triclinic YLu₃S₈ (P1); HSE06; computed smallest direct gap 3.144 eV